tetragonal ordered Hf2.5Ti0.5Rh2 (101) surface [P4/mmm], 9.6 Å slab by r²SCAN+SOC → density of states within about 0.2 eV of the Fermi energy 0.875 states/eV per atom
ScNiAl2, (001) surface slab, roughly 13 Å in thickness, outermost Al sites occupied by Ga by DFT (LDA) (remark: doubtful: the average over energy may be far from the value at the Fermi level itself, and can even change the other way) → density of states within about 0.2 eV of the Fermi energy 0.604 states/eV per atom
RuAl8, (100) surface slab, roughly 13 Å in thickness, corresponding to a {110} face of the cubic parent by HISS → density of states within about 0.2 eV of the Fermi energy 0.298 states/eV per atom
monoclinic TaSiC2 [Cm] by SOGGA → density of states within about 0.2 eV of the Fermi energy 0.323 states/eV per atom
tetragonal TaGeSb [P4/nmm] by DFT-r2SCAN → density of states within about 0.2 eV of the Fermi energy 0.283 states/eV per atom
Mg5PdAg4, (101) surface slab, thickness ≈ 13 Å, indexed as {510} in the underlying cubic cell, Cu substituted for the outermost Ag by DFT-r2SCAN → density of states within about 0.2 eV of the Fermi energy 0.308 states/eV per atom
tetragonal YPd5Al2 [I4/mmm] by rev-vdW-DF2 → density of states within about 0.2 eV of the Fermi energy 0.265 states/eV per atom
tetragonal GaSnBi (100) surface [I4mm], 12.0 Å slab by DFT-PBEsol → density of states within about 0.2 eV of the Fermi energy 0.477 states/eV per atom
hexagonal Nb2Ni3Si (10-10) surface [P6_3/mmc], 8.3 Å slab by DFT-r2SCAN → density of states within about 0.2 eV of the Fermi energy 1.203 states/eV per atom
orthorhombic RhCu5Al6 (010) surface [Cmmm], 18.9 Å slab by r²SCAN+D3(BJ)-ATM+SOC → density of states within about 0.2 eV of the Fermi energy 0.223 states/eV per atom
orthorhombic Fe4Co3PtNi2 (010) surface [Amm2], 3.6 Å slab by DFT-HSE06 → density of states within about 0.2 eV of the Fermi energy 0.204 states/eV per atom, electron spin polarization in an energy window around E_F 3.24 %, maximum local spin moment 3.357 μ_B
V2S [P4/nmm], sheet, 2 layers by DFT-r2SCAN → density of states within about 0.2 eV of the Fermi energy 0.701 states/eV per atom
tetragonal Nb5W4Al [P4/mmm] by BEEF-vdW → density of states within about 0.2 eV of the Fermi energy 0.489 states/eV per atom
trigonal La2Pd6B [P-3m1] by DFT-PBEsol → density of states within about 0.2 eV of the Fermi energy 0.269 states/eV per atom, polycrystalline shear modulus in the Voigt-Reuss-Hill approximation 46.31 GPa, polycrystalline Young's modulus (Hill) 124.0 GPa, c11 205.9 GPa, c12 93.41 GPa, c13 90.50 GPa
orthorhombic Ti3B3N (001) surface [Cmcm], 4.5 Å slab by DFT-HSE06 → density of states within about 0.2 eV of the Fermi energy 0.346 states/eV per atom
Ba4Zn2In [R-3m] by PBEsol+D3(BJ) → density of states within about 0.2 eV of the Fermi energy 0.936 states/eV per atom
Ni6Zn2C [Fm-3m], (111) surface, 4.2 Å film by r²SCAN+rVV10 → density of states within about 0.2 eV of the Fermi energy 0.786 states/eV per atom
InSnBi [P3m1] by r²SCAN+SOC → density of states within about 0.2 eV of the Fermi energy 0.506 states/eV per atom, mean Fermi speed 10.49 10⁵ m/s
tetragonal ZrRu2Si2 (100) surface [I4/mmm], 8.1 Å slab by HISS → density of states within about 0.2 eV of the Fermi energy 0.334 states/eV per atom
cubic Fr2WBr6 (111) surface [Fm-3m], 12.3 Å slab by DFT-r2SCAN → density of states within about 0.2 eV of the Fermi energy 1.513 states/eV per atom
orthorhombic MgY3Pd2CuAl2 (010) surface [Amm2], 6.2 Å slab by vdW-DF-C09 → density of states within about 0.2 eV of the Fermi energy 0.749 states/eV per atom
tetragonal ordered TaW0.5Mo1.5N2 (110) surface [P4mm], 8.5 Å slab by DFT-HSE06 → density of states within about 0.2 eV of the Fermi energy 0.265 states/eV per atom
hexagonal ScAuIn [P6_3/mmc] by DFT-PBEsol → density of states within about 0.2 eV of the Fermi energy 0.488 states/eV per atom, polycrystalline shear modulus in the Voigt-Reuss-Hill approximation 32.81 GPa, polycrystalline Young's modulus (Hill) 88.69 GPa, c11 158.4 GPa, c12 97.57 GPa, c13 53.63 GPa
alpha′-Ag3In by sX-LDA → density of states within about 0.2 eV of the Fermi energy 0.264 states/eV per atom, mean Fermi speed 14.14 10⁵ m/s